InGa2AlP4 (Pm, #6), Pb at the In position, 1 in 4 by DFT (PBEsol) -> substitution energy 1.66 eV
Sc4Hf3TaN8 (R-3m, #166), S at the N position (next to 3 Hf and 3 Sc), 1 in 16 by hybrid DFT (HSE06) -> substitution energy 2.80 eV
Rb2LiCdF6 (Fm-3m, #225), Mg at the Li position, 1 in 4 by DFT-LDA (remark: doubtful: it includes the strain energy of another functional's geometry) -> substitution energy -5.13 eV
TaSiTe (P4/nmm, #129), Br at the Te position, 1 in 8 by TPSS (remark: doubtful: it includes the strain energy of another functional's geometry) -> substitution energy 0.40 eV
MoO3-II (P21/m), Y substituting for Mo, 1 in 8 by hybrid DFT (HSE06) (remark: doubtful: it includes the strain energy of another functional's geometry) -> substitution energy 1.91 eV
A15 V3Au (Pm-3n), Mg substituting for Au, 1 in 8 by DFT (PBEsol) -> substitution energy 1.66 eV
V5S8 (C2/m, #12), Lu at the vanadium position (site 3 of 3), 1 in 10 by r2SCAN+rVV10 (remark: doubtful: it includes the strain energy of another functional's geometry) -> substitution energy -2.04 eV
Hf4In2BN (P-3m1, #164), Pb at the In position, 1 in 8 by PET-OMat-S (machine-learned potential) -> substitution energy 0.22 eV
rock-salt ScP (Fm-3m, #225), Te at the P position, 1 in 27 by SevenNet-0 (machine-learned potential) -> substitution energy 0.55 eV
TaFePd14 (P4/mmm, #123), Pt at the Pd position (site 4 of 5), 1 in 28 by MS-PBEl (remark: doubtful: it includes the strain energy of another functional's geometry) -> substitution energy -0.25 eV
Sn3Si5C3Ge5 (Pm, #6), P at the Ge position (site 1 of 5), 1 in 10 by DFT (PBEsol) -> substitution energy -0.26 eV
HfZrTiPdNi3As4 (P1), Si substituting for As (5-fold site), 1 in 12 by r2SCAN+rVV10 -> substitution energy 0.59 eV